First-principles data

With r2SCAN on HSE06 geometries, we obtain for the point defect Au_In in cubic In2O3 (charge +1, spin 1/2, on the In site with 6 O at a mean 2.18 Å, about Ci symmetry, nucleus: In with 6 O at 2.12 to 2.27 Å, 3.35 Å from the atom with the most spin, mean of 2 alike) (remark: this charge is never the stable one) an indium-115 quadrupole coupling constant eQV_zz/h of 141 MHz and an atomic spin population (Voronoi partitioning) of 0.000 electrons.